HSE06 gives Sb substituting for S (site 2 of 3) in Mo3VS6Se2 (P-6m2) (1 in 18) (remark: doubtful: it includes the strain energy of another functional's geometry) a substitution energy E_sub of 2.53 eV.
rVV10 predicts that a 2D sheet of orthorhombic YCuMnTe3 (Cmcm) (1 layer) has a cleaving energy of 0.36 J m⁻².
PBEsol predicts that hexagonal V2Fe3Si (10-10) (P63/mmc) (8.0 Å film) (remark: doubtful) has a DOS near EF (about ±0.2 eV) of 1.247 states/eV per atom, a spin polarization around the Fermi energy of -9.19 % and a maximum spin magnetic moment on a single atom of 2.561 Bohr magnetons.
HSE06 gives a neutral Ni vacancy in YNiB4 (I4/mmm) (24-atom cell) a DOS near EF (about ±0.4 eV) of 0.189 states/eV per atom.
HSE06 gives Rh-site Al in L12 NbRh3 (4.17% Al) a DOS near EF (about ±0.4 eV) of 0.395 states/eV per atom.
PBEsol gives the (100) surface of Ta5Ru (C2/m) (9.7 Å film) an E_surf of 3.41 J m⁻².
PBEsol gives a neutral interstitial O atom in cubic Sr (strontium) (Im-3m) (32-atom cell) a DOS near EF (about ±0.4 eV) of 1.304 states/eV per atom.
r2SCAN gives orthorhombic Y2RhNiAl (100) (Imm2) (8.2 Å film) a workfunction of 3.49 eV.